crystal & symmetry & method & G-modulus [GPa] & Young's modulus (Y) [GPa] & Poisson's ratio ν & volumetric mass density [g cm⁻³] & bulk modulus −V(∂P/∂V) [GPa] & universal anisotropy index A^U \\
\hline
ScFe2GeC & Cmcm & r2SCAN & 66.0 & 172 & 0.30 & 6.14 & 143 & 0.48 \\
C$_2$H$_5$N$_4$O$_3$PZn & P2$_1$/c & r2SCAN+rVV10 & 10.6 & 27.3 & 0.29 & 2.21 & 19.7 & 2.0 \\
C$_{10}$H$_6$N$_2$O$_2$ & P$\bar{1}$ & r2SCAN+rVV10 & 6.0 & 15.7 & 0.31 & 1.49 & 12.4 & 2.5 \\
Sr$_5$Mn$_3$O$_{12}$F & P6$_3$/m & r2SCAN+U & 35.2 & 91.7 & 0.30 & 4.26 & 77.3 & 0.10 \\